MS2 predicts that a two-dimensional structure of ordered W0.5Mo0.5SeTe (space group Cm, No. 8) (2L) has a conduction band minimum below the vacuum level of 3.88 eV. N12-SX gives a two-dimensional structure of ordered Hf0.75Zr0.25S2 (space group R-3m, No. 166) (1L) a conduction band minimum below the vacuum level of 4.84 eV.